Computed values

Ba3In2Ge2 [Immm], (100) facet, 11.2 Å thick film by DFT-r2SCAN => mean nearest-neighbour (NN) spacing 3.082 Å, separation of the film's two opposite outermost atomic planes 9.549 Å, minimum distance between any two atoms 2.590 Å
Ca5VO6 [C2/m], neutral calcium vacancy (Vac_Ca) (site 1 of 3), 36-atom supercell, referenced to the pure elements by r2SCAN+D3(BJ) (remark: not the ground state; doubtful: it includes the strain energy of another functional's geometry) => formation energy E_f 3.43 eV
SrMg2H6 [P-31m], Au substituting for Mg, 1 in 6 by CAM-B3LYP (remark: doubtful) => calculated widest gap in the density of states around EF 3.699 eV
AgTeF6 [Fm-3m] by r2SCAN-L => density of states within about 0.4 eV of the Fermi energy 0.176 states/eV per atom
HfRhSi, film, in (100) orientation,, thickness ~13 Å, Nb replacing the outermost Hf atoms by DFT-PBEsol => density of states within about 0.2 eV of the Fermi energy 0.645 states/eV per atom, spin polarization around the Fermi energy 5.11 %, max. atomic spin moment ms 0.348 μ_B
Pt2Cu [Pnma] by MEAM (force field) => volume per atom 14.2 Å³/atom
Co2NiAu6Ga6 [R3] by DFT-HSE06 => calculated bandgap 0.00 eV
FeZnSn2O6 [R3], gallium substituting for iron (Ga_Fe), 1/4 substitution by PBEsol+DMFT => maximum dynamically screened moment of a d shell in the paramagnetic state 3.870 μ_B, largest equal-time local magnetic moment of any d shell 3.889 μ_B
ordered Ba0.5Ca0.5CuSi [P-3m1], neutral antisite silicon on the copper sublattice (Si_Cu), 24-atom host supercell by optPBE-vdW => density of states within about 0.4 eV of the Fermi energy 0.515 states/eV per atom
RuCoCu2Al5 [Imm2], (010) facet, 12.3 Å thick film by DFT-r2SCAN => density of states within about 0.2 eV of the Fermi energy 0.456 states/eV per atom, spin polarization around the Fermi energy -7.56 %, max. atomic spin moment ms 1.609 μ_B
PdSnSe2, film, in (11-20) orientation,, thickness ≈ 8 Å, indices referred to the ordered cell, Fe substituted for the outermost Sn by DFT-HSE06 => density of states within about 0.2 eV of the Fermi energy 0.297 states/eV per atom, spin polarization around the Fermi energy 24.62 %, max. atomic spin moment ms 3.486 μ_B
high-temperature tetragonal NbPO5, tantalum substituting for niobium (Ta_Nb), 1/4 substitution by DSH => calculated widest gap in the density of states around EF 6.156 eV, calculated HOMO-LUMO energy gap ΔEHL 6.156 eV
Cu2ZnSnS4 [Pmn21], I substituting for S (site 3 of 3), 1 in 16 by DFT (LDA) (remark: doubtful: it includes the strain energy of another functional's geometry) => substitutional energy 1.19 eV
Nb3S4 [P6_3/m], antimony substituting for niobium (Sb_Nb), 1/12 substitution by DFT-HSE06 => density of states within about 0.4 eV of the Fermi energy 0.144 states/eV per atom
Ti5GaSb2 [I4/mcm], neutral antimony vacancy (V_Sb), 32-atom host supercell by DFT-r2SCAN => average outward relaxation of the first-neighbor shell around the defect -0.211 Å, largest displacement magnitude among host-lattice atoms 1.228 Å
ordered Ta0.25Nb0.75O2 [Immm] by DFT-r2SCAN => calculated bandgap 0.00 eV
Fe2Co3Pd3 [P-4m2], neutral cobalt vacancy (V_Co) (next to 2 Co, 4 Fe and 6 Pd), 32-atom host supercell by DFT-PBEsol => density of states within about 0.4 eV of the Fermi energy 0.868 states/eV per atom, spin polarization around the Fermi energy -55.80 %, total magnetization of the cell 45.69 μ_B, max. atomic spin moment ms 3.099 μ_B
niggliite (PtSn), hafnium substituting for tin (Hf_Sn), 1/16 substitution by DFT-HSE06 => substitutional energy -0.86 eV
MgAgInTe3 [P1] by DFT-PBEsol => volume per atom 33.2 Å³/atom
TiSn3S6Se2 [C2], iodine substituting for selenium (I_Se), 1/4 substitution by DFT-PBEsol => substitutional energy -0.48 eV
zinc blende MgSe [F-43m] by DFT (LDA) => hole effective mass mh* harmonically averaged over directions 0.443 m0
CoAl5 [P-3m1], (10-10) facet, 9.7 Å thick film by DFT-PBEsol => specific surface energy 1.23 J/m2
ordered In0.5Ga0.5P [Cmmm] by DFT-r2SCAN => volume per atom 24.1 Å³/atom
ScZr2Ni2 [P4/mbm] by r2SCAN+rVV10 => ΔHf -0.35 eV per atom